crystal & symmetry & system & method & result \\
\hline
hexagonal epsilon-NbN & - & - & SCAN & DOS near E$_{F}$ (about ±0.2 eV) 0.533 states/eV per atom \\
AgCu3Au3In & P-6m2 & at 9 GPa & HSE06 hybrid DFT & DOS near E$_{F}$ (about ±0.2 eV) 0.174 states/eV per atom \\
tetragonal Fe$_{7}$Pt$_{3}$PdNi$_{3}$ & P4mm & - & PET-OMat-S (machine-learned potential) & V/N 12.6 Å³ per atom \\
rhombohedral NbVRu$_{3}$Si$_{2}$ & R3m & biaxially strained by +3% in the (0001) plane & GGA-PBEsol & V/N 14.8 Å³ per atom \\